DFT results

crystal & symmetry & method & remark & theoretical band gap [eV] \\
\hline
CuKSe3Th & Cmcm, No. 63 & HSE06 hybrid DFT & - & 2.49 \\
C24H26N4O14 & P-1, No. 2 & HSE06 hybrid DFT & - & 3.63 \\
FeMg2O3 & P-1, No. 2 & r2SCAN+U & - & 2.78 \\
vacancy-ordered double perovskite Br6Rb2Ti & - & r2SCAN+rVV10 & - & 1.69 \\
beta-GeO8P2Sr & - & HSE06 hybrid DFT & - & 6.46 \\
CuPt2Si2Y & P-3m1, No. 164 & HSE06 hybrid DFT & - & 0.00 \\
S6Sn2TiV2 & C2/m, No. 12 & HSE06 hybrid DFT & - & 0.00 \\
K2In2SnO6 & C2/m & r2SCAN meta-GGA & - & 2.91 \\
P2Se6TlY & P21, No. 4 & HSE06 hybrid DFT & - & 2.08 \\
Ag2F8NiTl & P2/m, No. 10 & HSE06 hybrid DFT & - & 0.51 \\
ordered Hg0.5Zn0.5S & Pmn21, No. 31 & HSE06 hybrid DFT & - & 1.48 \\
Au2GeSe4V2 & P21/c, No. 14 & r2SCAN+rVV10 & - & 0.00 \\
Gd2N3Pm & P-3m1, No. 164 & HSE06 hybrid DFT & 4f levels left out & 0.18 \\
In6Sn4Sr & P-6m2, No. 187 & r2SCAN meta-GGA & - & 0.00 \\
Br6K2LaNa & P21/c, No. 14 & r2SCAN+rVV10 & - & 4.61 \\
ErRb2TbTe4 & P2/m, No. 10 & HSE06 hybrid DFT & 4f levels left out & 1.94 \\